First-principles data

According to LDA, AlCrMn (space group P4/nmm) has a theoretical energy gap of 0.00 eV.